formula; symmetry; functional; remark; result
hexagonal MnInO3; P63cm, no. 185; r²SCAN+U and HSE06; signs depend on the cell's orientation; "piezoelectric modulus e15 0.14 C m⁻²; piezoelectric modulus e31 0.14 C m⁻²; piezoelectric modulus e33 -0.56 C m⁻²"
hexagonal Ba3Sr3As4P2; P-62m, no. 189; r²SCAN+rVV10 and r²SCAN; signs depend on the cell's orientation; piezoelectric modulus e11 -0.06 C m⁻²
monoclinic AgZnGaSe3; Cm, no. 8; r²SCAN+rVV10 and r²SCAN; signs depend on the cell's orientation; "piezoelectric modulus e11 0.17 C m⁻²; piezoelectric modulus e12 -0.03 C m⁻²; piezoelectric modulus e13 -0.08 C m⁻²; piezoelectric modulus e15 -0.05 C m⁻²; piezoelectric modulus e24 -0.01 C m⁻²; piezoelectric modulus e26 -0.02 C m⁻²"
Fe2AsP3; Pm; DFT (r2SCAN); signs depend on the cell's orientation; "piezoelectric modulus e11 -0.09 C m⁻²; piezoelectric modulus e12 0.02 C m⁻²; piezoelectric modulus e13 0.02 C m⁻²; piezoelectric modulus e15 0.00 C m⁻²; piezoelectric modulus e24 -0.09 C m⁻²; piezoelectric modulus e26 -0.05 C m⁻²"
KLaSiSe4; P21; r²SCAN+rVV10 and r²SCAN; signs depend on the cell's orientation; "piezoelectric modulus e14 0.00 C m⁻²; piezoelectric modulus e16 -0.02 C m⁻²; piezoelectric modulus e21 0.15 C m⁻²; piezoelectric modulus e22 0.75 C m⁻²; piezoelectric modulus e23 -0.06 C m⁻²; piezoelectric modulus e25 -0.02 C m⁻²"
tetragonal ordered GaSb0.75As0.25; I-42m, no. 121; r²SCAN+rVV10 and r²SCAN; signs depend on the cell's orientation; "piezoelectric modulus e14 -0.24 C m⁻²; piezoelectric modulus e36 -0.24 C m⁻²"
hexagonal Ce(CO3)F; P-62c, no. 190; r²SCAN+U and HSE06; signs depend on the cell's orientation; piezoelectric modulus e11 -0.63 C m⁻²
K3Na2LiTeO6; Cc; DFT (r2SCAN); signs depend on the cell's orientation; "piezoelectric modulus e11 -0.26 C m⁻²; piezoelectric modulus e12 -0.08 C m⁻²; piezoelectric modulus e13 -0.03 C m⁻²; piezoelectric modulus e15 0.05 C m⁻²; piezoelectric modulus e24 -0.07 C m⁻²; piezoelectric modulus e26 -0.18 C m⁻²"
trigonal ordered In0.5Ga0.5Te0.5Se0.5; P3m1, no. 156; r²SCAN+rVV10 and r²SCAN; signs depend on the cell's orientation; "piezoelectric modulus e15 0.03 C m⁻²; piezoelectric modulus e22 0.33 C m⁻²; piezoelectric modulus e31 -0.26 C m⁻²; piezoelectric modulus e33 0.10 C m⁻²"
triclinic FeW3(PO4)6; P1, no. 1; r²SCAN+U and HSE06; signs depend on the cell's orientation; "piezoelectric modulus e11 0.01 C m⁻²; piezoelectric modulus e12 -0.09 C m⁻²; piezoelectric modulus e13 -0.09 C m⁻²; piezoelectric modulus e14 0.01 C m⁻²; piezoelectric modulus e15 0.21 C m⁻²; piezoelectric modulus e16 -0.11 C m⁻²"
HgBeSe2; P-4m2; DFT (r2SCAN); signs depend on the cell's orientation; "piezoelectric modulus e15 -0.39 C m⁻²; piezoelectric modulus e31 -0.06 C m⁻²"
orthorhombic RbBe2B2O4(BO3); Pmn21, no. 31; DFT (r2SCAN); signs depend on the cell's orientation; "piezoelectric modulus e15 0.14 C m⁻²; piezoelectric modulus e24 0.05 C m⁻²; piezoelectric modulus e31 0.12 C m⁻²; piezoelectric modulus e32 -0.33 C m⁻²; piezoelectric modulus e33 0.10 C m⁻²"
triclinic Se2F; P1, no. 1; r²SCAN+rVV10 and r²SCAN; signs depend on the cell's orientation; "piezoelectric modulus e31 0.03 C m⁻²; piezoelectric modulus e32 -0.21 C m⁻²; piezoelectric modulus e33 -0.15 C m⁻²; piezoelectric modulus e34 -0.29 C m⁻²; piezoelectric modulus e35 0.26 C m⁻²; piezoelectric modulus e36 -0.02 C m⁻²"
triclinic Pb2Se5; P1, no. 1; r²SCAN+rVV10 and r²SCAN; signs depend on the cell's orientation; "piezoelectric modulus e31 1.02 C m⁻²; piezoelectric modulus e32 0.78 C m⁻²; piezoelectric modulus e33 -0.08 C m⁻²; piezoelectric modulus e34 0.16 C m⁻²; piezoelectric modulus e35 0.42 C m⁻²; piezoelectric modulus e36 -0.08 C m⁻²"
W2OF8; P1; r²SCAN+U+rVV10 and HSE06; signs depend on the cell's orientation; "piezoelectric modulus e21 0.03 C m⁻²; piezoelectric modulus e22 -0.04 C m⁻²; piezoelectric modulus e23 0.03 C m⁻²; piezoelectric modulus e24 -0.02 C m⁻²; piezoelectric modulus e25 -0.01 C m⁻²; piezoelectric modulus e26 -0.02 C m⁻²"
trigonal SrMnSeO6; P312, no. 149; r²SCAN+U and HSE06; signs depend on the cell's orientation; "piezoelectric modulus e14 0.01 C m⁻²; piezoelectric modulus e22 -0.18 C m⁻²"